First-principles data

crystal, symmetry, functional, result
TiV2O6, P4_2/mnm, HSE06, calculated band gap E_g 2.14 eV
KAgF4, I4/mcm, r²SCAN, compression modulus 28 GPa
Mg5Se4S, Immm, AFQMC on the volume (with the RPA's size correction), AFQMC bulk modulus 71.9 GPa; AFQMC atomic volume 19.69 Å³ per atom; AFQMC volume correction -1.1 %
Cr3Al, R-3m, r²SCAN, maximum atomic magnetic moment μ_max 2.49 μ_B; magnetization 0.00 T; magnetic energy difference ΔE = E_other − E_FM (lowest-energy other order) -274 meV per magnetic atom
Cu3Zn, I4/mmm, r²SCAN, net magnetic moment μ 0.00 μ_B/atom
EuAl, Pmmn, r²SCAN, maximum atomic magnetic moment μ_max 7.00 μ_B; magnetization 1.59 T; magnitude of the spin polarisation of the Fermi-level density of states 62 %; magnetic energy difference ΔE = E_other − E_FM (lowest-energy other order) 12 meV per magnetic atom
MgZrO3, R3c, r²SCAN0, atomic volume 11.3 Å³ per atom
half-Heusler TiFeSb, -, r²SCAN+DMFT at 600 K with a fixed double counting, "proportion of states on the magnetic ions at the poorer edge of the DMFT band gap, defined as 0 if the gap is absent or set by a broad band 0.00 %"